First-principles data

## zincblende BN, Mn at the B position (MnB), charge +1, spin 1/2, about D2d symmetry, nucleus: B with 4 N at 1.56 to 1.57 Å, 3.62 Å from the atom with the most spin, mean of 2 alike
HSE06 hybrid DFT results
remark: in a test radical the isotropic part was over 25% off the all-electron value
¹¹B Fermi contact term A_iso: 0.35 MHz
b(¹¹B) (A∥ = a + 2b): 0.63 MHz